First-principles data

Ga2AlN2Sb (P3m1) by PBEsol => energy of formation -0.44 eV per atom
tetragonal MoNbTiGe (P4mm) by PBEsol => density of states within about 0.2 eV of the Fermi level 0.718 states/eV per atom, mean Fermi velocity 3.479 10⁵ m/s, shear modulus (Hill average) 85.21 GPa, Young's modulus (Hill average) 222.0 GPa, elastic constant C11 275.7 GPa, elastic constant C12 153.1 GPa
tetragonal HgBeGe2As4 (I-42m) by PET-OMat-S (machine-learned potential) (remark: without LO-TO splitting) => top optical phonon 497 cm⁻¹
orthorhombic ordered YFe2Sn0.5Si1.5 (Amm2) by r²SCAN => density of states within about 0.2 eV of the Fermi level 0.415 states/eV per atom, spin polarisation near the Fermi level -19.93 %, largest spin moment on one atom 2.670 μB
H8PNF2 (F-43m) by r²SCAN => hole mass (harmonic mean over directions) 2.672 m_e, highest zone-centre vibration of the computed cell 3216 cm⁻¹
tetragonal Cs2POF5 (I4mm) by SevenNet-l3i5 (machine-learned potential) => shear modulus (Hill average) 5.94 GPa, Young's modulus (Hill average) 15.86 GPa, elastic constant C11 23.36 GPa, elastic constant C12 12.62 GPa, elastic constant C13 11.83 GPa, elastic constant C33 24.86 GPa
TiN, +1.2% biaxial strain in the (111) plane by LDA => density of states within about 0.2 eV of the Fermi level 0.406 states/eV per atom, mean Fermi velocity 7.159 10⁵ m/s, Drude plasma energy (mean over directions) 7.863 eV, Drude plasma energy (in the basal plane) 7.806 eV, Drude plasma energy (along c) 7.974 eV, resistivity times mean free path, ρλ (mean over directions) 5.940 10⁻¹⁶ Ω m² [experiment: unstrained TiN (Fm-3m): plasma energy = 7 eV]
tetragonal Cu5ZnPt2 (I4/mmm) by HSE06 => energy of formation -0.30 eV per atom
trigonal Nb2Ta2CN (P3m1), -1% biaxial strain in the (0001) plane by optB86b-vdW => calculated band gap 0.00 eV
tetragonal VTlBa2O6 (I4/m) by r²SCAN (remark: doubtful) => lowest optical phonon at the zone centre (negative if imaginary) 37.39 cm⁻¹, mean electronic relative permittivity 6.346, long-wavelength refractive index (mean over directions) 2.519
trigonal VTaN2 (P321) by r²SCAN => energy of formation -1.26 eV per atom
trigonal BiTlMgCl6 (P312), +1.2% biaxial strain in the (11-20) plane by r²SCAN => energy relative to the unstrained cell 0.564 meV/atom, mean in-plane stress, positive in tension 0.243 GPa
chalcopyrite MgGeP2, +2% biaxial strain in the (100) plane, other dimensions held by PBEsol => lowest optical phonon at the zone centre (negative if imaginary) 105.0 cm⁻¹
rhombohedral AlLuCO (R-3m) by r²SCAN => energy of formation -1.92 eV per atom
orthorhombic BAlIn2N3P (Amm2) by PBEsol => longitudinal speed of sound in a polycrystal 6.773 km/s, transverse speed of sound in a polycrystal 3.726 km/s, elastic Debye temperature 522.6 K
trigonal Ce2O2Se (P-3m1), on the lattice of Ce2O2S by PBEsol (remark: without LO-TO splitting) => top optical phonon 386 cm⁻¹
tetragonal Ga2GeTe (I-42d), +3% biaxial strain in the (001) plane by LAK => calculated smallest direct gap 0.603 eV
trigonal SnTaNbSe6 (P3m1) by HSE06 => calculated band gap 0.00 eV
tetragonal Al2ZnCu4Sc (P4/mmm), on the lattice of TiCu4ZnAl2 by r²SCAN => density of states within about 0.2 eV of the Fermi level 0.342 states/eV per atom
orthorhombic Al3As2Sb (Imm2), +1.5% biaxial strain in the (010) plane by r²SCAN => volume 25.5 Å³ per atom
A-type La2O3, -1% uniaxial strain along [1-100] by PBEsol => energy relative to the unstrained cell 0.485 meV/atom, uniaxial stress, positive in tension -0.978 GPa
rhombohedral HfScP2 (R-3m) by LAK => calculated band gap 0.00 eV
orthorhombic ZrBi2O5 (Cmc2_1), on the lattice of Bi2TiO5 by PBEsol (remark: without LO-TO splitting) => top optical phonon 771 cm⁻¹
tetragonal Pd2Fe2Sc3Zr (I4mm) by PBEsol+DMFT => largest lasting moment of a d shell in the paramagnet 0.265 μB, largest instantaneous moment of a d shell 1.697 μB, mass enhancement of the quasiparticles 1.280